Computed values

At the DFT-LDA level, neutral Cu at an interstitial site in ordered AlP0.5Sb0.5 in P-4m2 (supercell size: 32 atoms, reference: pure elements) (remark: doubtful: it includes the strain energy of another functional's geometry) shows a formation energy of 1.64 eV.

At the PBE+D3(BJ) level, a neutral Ga interstitial in Ga2TeS in P-6m2 (under +1.5% of biaxial strain in the (0001) plane (on the ordered crystal's own axes), 32-atom cell, from the pure elements) shows a formation energy of 1.02 eV.

At the DFT (PBE) level, a neutral vacant Si site in HgZnSiSe4 in I-4 (supercell size: 35 atoms, reference: pure elements) shows a formation energy of 2.58 eV.

According to PBE+D3(BJ), a neutral vacant Al site in ordered Ga0.5Al0.5As in Pmc2_1 (supercell size: 32 atoms, reference: pure elements) (remark: doubtful: it includes the strain energy of another functional's geometry) has a formation energy of 3.90 eV.